r²SCAN run on Cu2InBSe4 (space group Fmm2) finished: density = 5.784 g/cm³, mean distance to the nearest neighbour = 2.237 Å
r²SCAN run on Ti3VAl2N2 (space group P-3m1), P-3m1 order with 0% unlike pairs finished: density = 4.518 g/cm³, mean distance to the nearest neighbour = 2.235 Å, lattice constant a = 2.953 Å, lattice constant c = 26.92 Å
r²SCAN run on TiPd2Al (space group P63/mmc) finished: density = 7.554 g/cm³, mean distance to the nearest neighbour = 2.593 Å, lattice constant a = 4.207 Å, lattice constant c = 8.253 Å, mean distance from the Ti site to its 8 nearest neighbours = 2.778 Å
r²SCAN run on Mo2Ge3 (space group C2/m) finished: density = 8.876 g/cm³, mean distance to the nearest neighbour = 2.631 Å, lattice constant a = 8.668 Å, lattice constant b = 3.234 Å, lattice constant c = 6.584 Å, β of the conventional cell = 123.8 °
r²SCAN run on monoclinic MnInLi2Se4 (space group No. 10) finished: density = 5.107 g/cm³, mean distance to the nearest neighbour = 2.681 Å, lattice constant a = 6.630 Å, lattice constant b = 3.836 Å, lattice constant c = 6.760 Å, β of the conventional cell = 109.1 °
PBEsol run on hexagonal CO2 (carbon dioxide) (space group No. 182) finished: density = 2.781 g/cm³, mean distance to the nearest neighbour = 1.380 Å, lattice constant a = 4.081 Å, lattice constant c = 7.289 Å, mean distance from the C site to its 4 nearest neighbours = 1.388 Å; vs expt.: CO2 (solid, Pa-3): density 1.6 g/cm³ (solid CO2, low temperature)
r²SCAN+D3(BJ) run on orthorhombic InAgS (space group No. 46) finished: density = 5.721 g/cm³, mean distance to the nearest neighbour = 2.494 Å, lattice constant a = 6.617 Å, lattice constant b = 8.041 Å, lattice constant c = 11.12 Å, mean distance from the In site to its 2 nearest neighbours = 2.737 Å
PBEsol run on tetragonal LiGdMg2 (space group No. 139) finished: density = 3.678 g/cm³, mean distance to the nearest neighbour = 3.149 Å, lattice constant a = 5.185 Å, lattice constant c = 7.147 Å, mean distance from the Li site to its 8 nearest neighbours = 3.149 Å
r²SCAN+rVV10 run on orthorhombic WNb2TaS8 (space group No. 44) finished: density = 5.885 g/cm³, mean distance to the nearest neighbour = 2.447 Å, lattice constant a = 3.295 Å, lattice constant b = 24.16 Å, lattice constant c = 5.721 Å, mean distance from the S site to its 3 nearest neighbours = 2.455 Å
PBEsol run on rhombohedral FeTiO3 (space group No. 167) (remark: not the ground state) finished: density = 4.894 g/cm³, mean distance to the nearest neighbour = 1.879 Å, lattice constant a = 5.367 Å, lattice constant c = 12.38 Å, mean distance from the Ti site to its 9 nearest neighbours = 2.423 Å; vs expt.: FeTiO3 (ilmenite, R-3): density 4.7 g/cm³ (from specific gravity)
PBEsol run on rhombohedral C4SO7 (space group No. 146) finished: density = 2.284 g/cm³, mean distance to the nearest neighbour = 1.330 Å, lattice constant a = 5.565 Å, lattice constant c = 15.62 Å, mean distance from the C site to its 7 nearest neighbours = 2.049 Å
r²SCAN run on copper aluminate spinel, +1% uniaxial strain along [001] finished: density = 4.592 g/cm³, mean distance to the nearest neighbour = 1.912 Å, shortest distance from Al to its first shell of neighbours = 1.905 Å, longest distance from Al to its first shell of neighbours = 1.908 Å, mean transverse strain = -0.571 %; vs expt.: unstrained CuAl2O4 (spinel, Fd-3m): density 4.6 g/cm³ (X-ray density)